First-principles data

PBEsol run on Sc3IrGa2Al3, film with its surfaces parallel to the (10-10) planes, approximately 12 Å thick, indexed in the ordered unit cell, with Si on the outermost Ga sites finished: theoretical band gap = 0.0 eV
r2SCAN run on IrRh8 (I4/mmm, #139) finished: theoretical band gap = 0.0 eV
HSE12s run on ordered Ge0.75Si0.25 (Pmm2, #25), (010) facet, H-terminated 13.0 Å slab finished: theoretical band gap = 1.0 eV
HSE06 run on Ti4In2C (I41/amd), (001) surface, 19.1 Å film finished: theoretical band gap = 0.0 eV
PBEsol run on LaCoPO, film with its surfaces parallel to the (100) planes, ~10 Å thick finished: theoretical band gap = 0.0 eV
PBEsol+DMFT run on NbSnTe2SSe (Pm, #6) finished: theoretical band gap = 0.0 eV
PBEsol run on NaBTiO4 (I-4, #82), (100) facet, 7.4 Å thick film finished: theoretical band gap = 1.0 eV
HSE06 run on Sn2MnTe4 (C2/m), (100) surface, 20.3 Å film finished: theoretical band gap = 0.0 eV
LAK run on TaPd (P4/nmm, #129) finished: theoretical band gap = 0.0 eV
PBEsol+D3(BJ) run on B4PAs2Sb (Cm, #8) finished: theoretical band gap = 0.7 eV
HSE06 run on NaZnCdInS4 (Cm, #8) finished: theoretical band gap = 2.4 eV
HSE06 run on CuCo2As2O8 (P-1, #2) finished: theoretical band gap = 3.0 eV
HSE06 run on La4PdNi (P4/mcc, #124), (101) facet, 9.5 Å thick film finished: theoretical band gap = 0.0 eV
HSE06 run on SrAuP (P63/mmc, #194) finished: theoretical band gap = 0.0 eV
HISS+SOC run on Sc3Pd2Zn3 (P-62m, #189), (10-10) facet, 6.0 Å thick film finished: theoretical band gap = 0.0 eV
vdW-DF-C09 run on LiCaBi (Pnma, #62) finished: theoretical band gap = 0.6 eV